{"formula": "RbNa₅H₆", "sg": "P-62m, No. 189", "xc": "DFT (r2SCAN)", "remark": "doubtful: the cell and its end members may not have kept one structure", "energy of mixing from NaH and RbH in the P63/mmc structure [meV/atom]": 42.07}